Simulation summary

| Crystal | Symmetry | Case | Method | Remark | Binding energy (positive if they attract) [eV] |
|---|---|---|---|---|---|
| Cu | Fm-3m | substitutional Cl-S pair (both on Cu sites), separated by 4.62 Å, their lattice sites by 4.37 Å, 2 host atoms adjacent to both, 108-site supercell | DFT-r2SCAN | this method missed its lab check on indium's pairs in Cu and Ag; the interaction reaches far, so further shells and periodic images may matter | -0.083 |
| Al | Fm-3m | Cu_Al + H_i defect complex, 108-site cell, d_pair = 3.27 Å, 2 host neighbors in common, CN(H–Al) = 4 | RPBE on rescaled r2SCAN geometries | not checked against measurements; takes r2SCAN's k-mesh correction, which is too large for this functional | 0.011 |